When an isolated Ru atom adsorbed at the B-type ledge of Pd(111) (triangular microfacet geometry) is calculated with RPBE (remark: the adatom is metastable, as it's lower once it enters or rearranges the surface; the slab's magnetism may be an artefact), the energy at the lower step edge relative to the terrace is -0.894 eV.
We ran DFT-PBEsol on a single Al adatom at a B step (with a triangular microfacet) of Ru(0001) and found that its energy at the lower step edge relative to the terrace is -0.801 eV.
When a lone Zn adatom at a square-microfaceted A step on Ag(111) is calculated with DFT-PBEsol, the energy at the lower step edge relative to the terrace is -0.518 eV.
We ran r2SCAN+rVV10 on a single Bi adatom at an A step (with a square microfacet) of Ir(111) and found that its energy at the lower step edge relative to the terrace is -1.041 eV.
When a lone Sb adatom at a square-microfaceted A step on Re(0001) is calculated with DFT-PBEsol, the energy at the lower step edge relative to the terrace is -1.159 eV.
When Zn adatom at a close-packed Au(100) step is calculated with r2SCAN+rVV10, the energy at the lower step edge relative to the terrace is -0.104 eV.
We ran DFT-PBEsol on a lone Ir adatom at a square-microfaceted A step on Ti(0001) (remark: the adatom is metastable, as it's lower once it enters or rearranges the surface; the program warned about an electronic state) and found that its energy at the lower step edge relative to the terrace is -0.605 eV.